DFT results

crystal, space group, method, result
Ga4BP5, R3m, PET-OMat-S (machine-learned potential), Voigt–Reuss–Hill shear modulus 53.61 GPa; polycrystalline Young's modulus (Hill) 132.7 GPa; elastic stiffness c11 155.6 GPa; elastic stiffness c12 48.98 GPa; elastic stiffness c13 39.78 GPa; elastic stiffness c33 193.8 GPa
ordered Mg0.25Cd0.75S, P-43m, PBEsol0, Voigt–Reuss–Hill shear modulus 19.06 GPa; polycrystalline Young's modulus (Hill) 52.11 GPa; mixing enthalpy with respect to F-43m CdS and F-43m MgS -0.028 meV atom⁻¹; Hill-averaged Poisson ratio 0.367; v_L (polycrystal) 4.625 km/s; transverse wave speed c_T in a polycrystalline solid 2.121 km/s